Calculated properties

rutile GeO2 [P42/mnm], vacancy of O, charge +1, spin 1/2, about C2v symmetry, nucleus: Ge with 6 O at 1.87 to 1.91 Å, 3.42 Å from the atom with the most spin, mean of 4 alike; r2SCAN on HSE06 geometries (remark: this charge is never the stable one); quadrupole coupling eQVzz/h of ⁷³Ge 15.6 MHz; net spin on the atom (in its Voronoi cell) 0.004 electrons
α-quartz SiO2 [P3221], B on Si's site next to Ge on Si's site, charge 0, spin 1/2, about C1 symmetry, nucleus: Ge with 4 O at 1.72 to 1.77 Å, part of the defect, 1.77 Å from the atom with the most spin; HSE06 hybrid DFT; quadrupole coupling eQVzz/h of ⁷³Ge -10.9 MHz; field-gradient asymmetry η 0.84; net spin on the atom (in its Voronoi cell) -0.006 electrons; net s spin on the atom (in its PAW sphere) -0.007 electrons; net p spin on the atom (in its PAW sphere) -0.014 electrons; net d spin on the atom (in its PAW sphere) 0.007 electrons